Calculated properties

DFT-r2SCAN gives Ga2 Nb1 Pt9 (P4/mmm) a Ga quadrupolar coupling constant CQ (absolute value) of 2.08 MHz and a highest Ga NQR frequency of 1.04 MHz. r2SCAN with spin–orbit coupling gives Bi2 F1 La1 O4 (P4/mmm) a spin splitting ΔEVB of 0.00 meV, a VB spin-splitting coefficient α of 0.00 eV Å, a conduction-band spin splitting of 0.00 meV and a k-linear conduction-band spin-splitting coefficient of 0.00 eV Å. r2SCAN+rVV10 gives C16H22Ce2O14P4 (P-1) an average Bader volume of Ce of 17.8 Å^3, an average Bader volume of H of 5.1 Å^3, an average Bader volume of C of 10.5 Å^3, an average Bader volume of P of 3.5 Å^3 and an average Bader volume of O of 17.3 Å^3. r2SCAN+rVV10 predicts that Bi1 Ca2 Ga1 P1 (P21/m) (remark: elastically unstable) has a density of 4.72 g/cm^3. DFT-r2SCAN gives ZrTi3C2 (P-3m1) a wavelength of the reflectance dip of 550 nm and a reflectivity at the dip wavelength of 37 %. DFT-r2SCAN predicts that Mg4Au3As (R-3m) has a mean Bader effective charge QB of Mg of 1.62 e, a mean Bader effective charge QB of Au of -1.58 e and a mean Bader effective charge QB of As of -1.75 e. r2SCAN+rVV10 predicts that orthorhombic GeS2 has a bulk modulus B0 of 23 GPa. As measured, GeS2 (amorphous) has a bulk modulus of 13.5 GPa. r2SCAN+U predicts that ordered Sr0.75Ca0.25VO3 (Cm) has an average Bader volume of Sr of 15.0 Å^3, an average Bader volume of Ca of 11.8 Å^3, an average Bader volume of V of 6.6 Å^3 and an average Bader volume of O of 11.9 Å^3. r2SCAN shifted to the HSE06 gap predicts that Nb2 O8 Zn1 Zr1 (P2) has a direct-transition absorption onset at α = 1 × 10⁴ cm⁻¹ of 4.96 eV, a calculated blueshift of the absorption onset from the bandgap of 0.10 eV, a direct-transition absorption onset at α = 10 × 10⁴ cm⁻¹ of 5.20 eV, a direct absorption coefficient at 589 nm of 0.00 per μm and a limiting efficiency of a 0.5-micrometre-thick solar cell based on the direct absorption spectrum of 0.0 %. r2SCAN+U predicts that Cl6 Ga1 Na1 U1 (P-31c) has an absolute value of the spin moment μS at the U site (SOC included) of 1.78 Bohr magnetons and a total spin moment M_spin with spin–orbit coupling (SOC) of 1.90 μB per formula unit. DFT-HSE06 predicts that TlAcCl (R-3m) has a calculated direct band gap of 1.08 eV, a calculated energy gap including spin-orbit interaction of 0.76 eV and a calculated Eg^dir (with SOC) of 0.78 eV. r2SCAN+rVV10 predicts that ZrTiTe3 (Cmc21) has a saturation magnetization of 0.16 T and a spin polarization at the Fermi level of 46 %. DFT-r2SCAN gives Al12 La4 Pd1 (Im-3m) an interband ε2 at 0.5 eV of 75, an interband ε2 at 0.75 eV of 52, an interband ε2 at 1 eV of 46, an interband ε2 at 1.25 eV of 34, an interband ε2 at 1.5 eV of 31 and an interband ε2 at 2 eV of 27. DFT-r2SCAN predicts that Al7 Cu2 Rh1 (P4/mnc) has an interband ε2 at 3 eV of 21 and an interband ε2 at 5 eV of 6.5. r2SCAN+rVV10 predicts that La4SbTe3 (Cmmm) has a C44 of 15.0 GPa, a C55 of 68.7 GPa and a C66 of 15.0 GPa. DFT-r2SCAN predicts that C15 PuPt2 has an interband ε2 at 3 eV of 17 and an interband ε2 at 5 eV of 7.9.